Within DFT-r2SCAN, LaIr$_{2}$GaP [P4/nmm, tetragonal] is found to have an unscreened Drude plasma frequency ħω_p of 4.20 eV, a lowest bare plasma energy over all polarisations of 3.60 eV, an energy of the lowest plasmon mode of 16.41 eV, a solar absorptance α$_{s}$ (opaque) of 48 %, a daylight transmission at 10 nm thickness of 30 % and a width of the energy range where the principal components of Re ε differ in sign of 0.00 eV.
Hg3H2As2O8 [C2/c] was studied in r2SCAN+rVV10 shifted to the HSE06 gap, where its n$_{∞}$ equals 2.04, its ion-clamped dielectric constant equals 4.17, its refractive index at a wavelength of 589 nm equals 2.12, its long-wavelength birefringence equals 0.294, its optical birefringence at 589 nm equals 0.351 and its reciprocal dispersive power equals 18.
Within r2SCAN+rVV10, Tl$_{2}$ZnSnS$_{4}$ [I-42m, tetragonal] is found to have a hole effective mass m$_{h}$* in the (001) plane of 0.45 m0 and a m$_{h}$* along c of 3.4 m0.
LaHfNbO$_{6}$ [P-31c, trigonal] was studied in DFT-r2SCAN, where its mean atoms-in-molecules (AIM) charge on La equals 2.30 e, its mean atoms-in-molecules (AIM) charge on Hf equals 2.69 e, its mean atoms-in-molecules (AIM) charge on Nb equals 2.87 e and its mean atoms-in-molecules (AIM) charge on O equals -1.31 e.
TiV$_{2}$B [Cmcm, orthorhombic] was studied in DFT-r2SCAN, where its CIE 1976 lightness equals 79, its redness (a*) equals 0.00, its CIELAB b* (+ yellow, − blue) equals 3 and its chroma in the CIE L*a*b* colour space equals 3.
Within DFT-r2SCAN, Pd$_{8}$In$_{2}$S [Immm, orthorhombic] is found to have an interband contribution to ε$_{2}$ at 0.5 eV of 59, an interband contribution to ε$_{2}$ at 0.75 eV of 36, an interband contribution to ε$_{2}$ at 1 eV of 29, an interband contribution to ε$_{2}$ at 1.25 eV of 28, an interband contribution to ε$_{2}$ at 1.5 eV of 24 and an interband contribution to ε$_{2}$ at 2 eV of 20.
Within DFT-r2SCAN, LaPt$_{7}$Sb$_{2}$P$_{2}$ [I4/mmm, tetragonal] is found to have a density of electronic states at ε$_{F}$ of 0.35 per eV per atom.
Within DFT-r2SCAN, MgIn$_{3}$ [P4/mmm, tetragonal] is found to have a width of the energy range where the principal components of Re ε differ in sign of 0.00 eV and a mean imaginary part of the interband dielectric function from 800 to 2500 nm of 77.
Within DFT-r2SCAN, Y$_{3}$RuAl$_{3}$ [C2/m, monoclinic] is found to have a maximum ρλ over the transport axes of 57.6 ×10⁻¹⁶ Ω m².
V4CrSi3 [I4/mcm] was studied in DFT-r2SCAN, where its density of electronic states at ε$_{F}$ equals 0.63 per eV per atom.
Within r2SCAN+U, Ra2Cu2VF12 [P-1] is found to have a net magnetization of 0.0 μB/atom.
Within DFT-r2SCAN, FeIrAl$_{2}$ [P4/mmm, tetragonal] is found to have an electric field gradient V$_{zz}$ at Fe of -4.99 ×10²¹ V/m², a η$_{Q}$(Fe) of 0.00, an electric field gradient V$_{zz}$ at Al of -0.61 ×10²¹ V/m², a η$_{Q}$(Al) of 0.00, a magnitude of the Al quadrupole coupling constant of 2.17 MHz and a highest Al NQR frequency of 0.651 MHz.
C$_{24}$H$_{16}$CuF$_{6}$O$_{4}$ [P-1, triclinic] was studied in DFT-HSE06, where its largest absolute integrated magnetization in any Cu atomic sphere equals 0.74 Bohr magnetons.
Within DFT-HSE06, PbIBr [P3m1, trigonal] is found to have a calculated bandgap energy of 3.2 eV.
ZnGa$_{4}$Al$_{4}$ [I4/mmm, tetragonal] was studied in DFT-r2SCAN, where its stiffness matrix element C$_{11}$ equals 89.3 GPa, its stiffness matrix element C$_{12}$ equals 62.5 GPa, its stiffness matrix element C$_{13}$ equals 68.4 GPa, its stiffness matrix element C$_{33}$ equals 93.5 GPa, its stiffness matrix element C$_{44}$ equals 17.1 GPa and its stiffness matrix element C$_{66}$ equals 15.9 GPa.
Within r2SCAN+rVV10 shifted to the HSE06 gap, Rb₂NaOBr [#123] is found to have a n$_{∞}$ of 1.68, an ion-clamped dielectric constant of 2.83, a refractive index at a wavelength of 589 nm of 1.76, a long-wavelength birefringence of 0.024, an optical birefringence at 589 nm of 0.053 and a direct absorption onset at α = 1 μm⁻¹ of 2.29 eV.